Simulation summary

* diffusion of O along the fcc Rh Σ5 (210)[001] symmetric tilt GB: RPBE (remark: the same calculation in r2SCAN missed its lab check) migration barrier of the interstitial O (along [001]) 0.66 eV, migration barrier of the interstitial O (along [1-20]) 0.93 eV